DFT results

Calculations on the (F_O + H_i) complex in α-aluminum oxide (total spin moment of 0 μB in the +2 charge state and 1 μB in the +1 charge state, with a metastable structure in the +2 charge state) with HSE (remark: one charge is never the lowest (negative U); the pair isn't bound at some charges; from an extrapolated curve; such values missed their lab check) yield a reorganization energy in charge state +1, from the optimized geometry of charge state +2 of 4.41 eV. Calculations on the (Au_Si + Cr_i) complex in silicon (Si) (spin-polarized, total moment 2 μB at charge state +1 and 3 μB at charge state 0) with HISS (remark: may be a broken-symmetry spin state; such values missed their lab check) yield a reorganization energy in charge state +1, from the optimized geometry of charge state 0 of 0.09 eV, a S (q = +1, from the q = 0 geometry) of 3.2, an effective phonon energy at charge +1, +1/0 configuration coordinate of 29 meV, a reorganization energy in charge state 0, from the optimized geometry of charge state +1 of 0.09 eV, a S (q = 0, from the q = +1 geometry) of 3.2 and an effective phonon energy at charge 0, +1/0 configuration coordinate of 30 meV. With HSE, we obtain for the (P_Si + Sn_Si) complex in α-quartz silicon dioxide (spin-polarized, total moment 0 μB at charge state +1 and 1 μB at charge state 0) (remark: such values missed their lab check) a reorganization energy in charge state +1, from the optimized geometry of charge state 0 of 2.09 eV and a reorganization energy in charge state 0, from the optimized geometry of charge state +1 of 1.71 eV. With HSE, we obtain for the (v_Si + F_i) complex in 4H-silicon carbide in P6_3mc (at the h site of Si, total magnetic moment 0 μ_B for q = +1 and 1 μ_B for q = 0) (remark: the same atoms are lower as another defect; the spin is unsure; such values missed their lab check) a reorganization energy in charge state +1, from the optimized geometry of charge state 0 of 0.30 eV, a S (q = +1, from the q = 0 geometry) of 6.0, an effective phonon energy at charge +1, +1/0 configuration coordinate of 40 meV, a reorganization energy in charge state 0, from the optimized geometry of charge state +1 of 0.38 eV, a S (q = 0, from the q = +1 geometry) of 7.7 and an effective phonon energy at charge 0, +1/0 configuration coordinate of 42 meV.